DFT results

Task: estimate the rSCAN result for h-WO₃ (P6/mmm) (at 8 gigapascals) (remark: doubtful: it includes the strain energy of another functional's geometry).
Answer: H − H(P4/ncc) 117.2 meV/atom